Within MS0, Ti4MoCo3 in P4/mmm is found to have a DOS within ~0.2 eV of E_F of 0.948 states/eV per atom.
Ta2PdAuAl2 in C2/m was studied in HSE06 hybrid DFT, where its cell volume per atom equals 15.8 Å³ per atom.